Simulation summary

Calculations on substitutional Al on an Zn site with added H near the amorphous Al2O3/amorphous InGaZn4O7 interface (0.1 Å into the amorphous InGaZn4O7 from interface 1) with TASK (remark: one site in one model; a metastable level in HSE06; the glass itself may hold the carrier; the passivant doesn't stay bonded at the defect; the same calculation in HSE06 missed its lab check) yield a (+1/0) charge transition level above the a-InGaZn4O7 VBM of 0.41 eV. With HSE, we obtain for substitutional N on an O site with added H near the amorphous HfO2/amorphous InGaZn4O7 interface (2.7 Å into the amorphous InGaZn4O7 from interface 1) (remark: one site in one model; a metastable level; the passivant doesn't stay bonded at the defect; includes a wider rearrangement of the stack; its depth differs with its charge; this method missed its lab check) a (+2/+1) charge transition level above the a-InGaZn4O7 VBM of 1.20 eV.